Computed values

| formula | symmetry | case | functional | remark | result |
|---|---|---|---|---|---|
| addition reaction WO$_{2}$Cl$_{2}$ + GeH$_{4}$ → W(GeH$_{3}$O)(OH)Cl$_{2}$ in the gas phase | - | - | transition-state theory with Eckart tunneling on CCSD(T)//ωB97X-D3(BJ) | not checked against measurements; needs a change of spin, so may be far slower; may be far slower at low pressure; a path in another spin may be far faster; strong spin-orbit coupling is left out; its basis overbinds saddles with such heavy atoms, so the barrier is probably too low | log10 of the HPL rate coefficient (cm³ molecule⁻¹ s⁻¹) on the singlet PES at 100 °C -43.4; log10 of the HPL rate coefficient (cm³ molecule⁻¹ s⁻¹) on the singlet PES at 200 °C -37.1; log10 of the HPL rate coefficient (cm³ molecule⁻¹ s⁻¹) on the singlet PES at 300 °C -33.0; log10 of the HPL rate coefficient (cm³ molecule⁻¹ s⁻¹) on the singlet PES at 400 °C -30.0 |
| orthorhombic diantimony triselenide | Pnma, orthorhombic | substitutional N on the Se site, Wyckoff position 4c, coordinated by 3 Sb at an average distance of 2.87 Å | HSE06 | - | minimum N–Sb interatomic distance in charge state -1 2.10 Å; displacement of N from the lattice site in charge state -1 0.83 Å |
| hydroxylated ($\bar{1}$11)-oriented monoclinic HfO$_{2}$ surface with 2.3 × 10¹⁴ terminal and 2.3 × 10¹⁴ bridging OH per cm² | - | band of the antisymmetric Hf-O stretch of O bonded to four Hf (one mode per cell) at the reacting site before the step O-H* + O-Hf(OH)3* → (O)2Hf(OH)2* + H2O (earlier: HfCl4 binds at O-H and loses Cl as HCl, then H2O replaces the grafted group's Cl with OH, releasing HCl (three times)), slab model with a cell area of 1.3 nm² | r²SCAN+rVV10 | less sure, as it couples to atoms that were held | contribution of the assigned motion to the band 66 % |
| reaction (EtCp)* → CH3CH2CCHCHCHCH* on Co/Si-terminated CoSi2(110) | - | - | harmonic transition-state theory on RPBE//rev-vdW-DF2 | - | log10 of the forward rate constant in s⁻¹ at 200 °C 2.5; log10 of the forward rate constant in s⁻¹ at 300 °C 4.2; log10 of the forward rate constant in s⁻¹ at 400 °C 5.4; log₁₀ of the backward rate constant k$_{b}$ (s⁻¹) at 300 °C 8.0 |
| OH-terminated α-Al$_{2}$O$_{3}$(0001) with 15.3 bridging OH nm⁻² | - | band of the Al-O stretch of OH bonded to two Al and Hf (mixed with the C-C stretch of CH3 bonded to C; one mode per cell) at the reacting site after the step O-H* + Hf(MeCp)2Me(OMe) → O-Hf(MeCp)2(OMe)* + CH4, slab model with a cell area of 1.4 nm² | r²SCAN+rVV10 | not checked against measurements; the product may have lower forms | IR intensity per cell with the field normal to the surface 0.7 km/mol |
| 4H-carborundum | - | complex of a Si antisite on the C site and a Si antisite on the C site, 4H polytype, charge 0, Cs symmetry, local vibrational mode: the 5th highest of 5, in a phonon gap | r²SCAN | its lab check passed, but had no case like this | Δω$_{harm}$ (²⁸Si→³⁰Si at defect Si) -5.2 cm-1 |
| Mg at the Σ5 (310)[001] symmetric tilt grain boundary in fcc Rh | - | one solute atom per 0.91 nm² | r²SCAN | not checked against measurements | E(solute at its as-cleaved free-surface site) − E(solute on a substitutional site in bulk Rh) -0.68 eV |
| wurtzite aluminium nitride | P6$_{3}$mc, hexagonal | complex of substitutional C on the N site and H in an interstitial position, charge +1, Cs symmetry, local vibrational mode: the highest of 2, mainly a stretch of C-H | r²SCAN | - | harmonic frequency shift on replacing the defect's hydrogen with deuterium -787.7 cm-1; harmonic H/D frequency ratio with the defect's H replaced by D 1.361; harmonic isotopic shift Δν relative to ¹²C on ¹³C labeling of the defect's C atom -8.8 cm-1 |
| diamond cubic elemental silicon | - | complex of a substitutional Pt dopant and C in an interstitial position, total spin moment of 1 μB in the +1 charge state and 0 μB in the 0 charge state, with a metastable structure in the 0 charge state | HSE06 | the same atoms are lower as another defect; a lower electronic state was found; such energies were too low in their lab check | vertical transition energy for radiative electron capture, initial charge state +1 0.64 eV; vertical photoionization energy for electron emission from charge state 0 0.82 eV; vertical photoluminescence energy for hole capture at charge 0 0.32 eV; vertical photoionisation energy for hole release from charge state +1 0.50 eV |
| gaseous MnO3 | - | name: manganese trioxide | G0W0@ωB97X-D3(BJ)//ωB97X-D3(BJ) | not checked against measurements | binding energy of occupied level 1 counted down from the HOMO, degenerate levels counted once 12.2 eV; binding energy of occupied level 2 counted down from the HOMO, degenerate levels counted once 12.2 eV; binding energy of occupied level 3 counted down from the HOMO, degenerate levels counted once 12.5 eV; binding energy of occupied level 4 counted down from the HOMO, degenerate levels counted once 12.9 eV; binding energy of occupied level 5 counted down from the HOMO, degenerate levels counted once 13.3 eV; binding energy of occupied level 6 counted down from the HOMO, degenerate levels counted once 13.6 eV |
| single molybdenum adatom at an A-type step, with its square microfacet, on Os(0001) | - | - | r²SCAN+rVV10 | - | energy at the lower step edge relative to the terrace -1.517 eV |
| a-InGaO (In:Ga = 1:1) | - | Ga atom (with a share of the trapped electrons; neighbours O at 1.88, 1.88 and 1.94 Å; nearest metal In at 2.67 Å; 1.5 Å from the defect) at an O vacancy (charge 0; the missing O was bonded to 1 In and 2 Ga; nearest metals Ga at 1.5 Å, In at 1.6 Å, Ga at 2.6 Å, Ga at 3.3 Å and In at 3.4 Å) | r²SCAN ΔSCF | not checked against measurements; a learned potential made the glass | ΔBE(Ga 2p) relative to the Ga mean in the defect-free film -0.18 eV |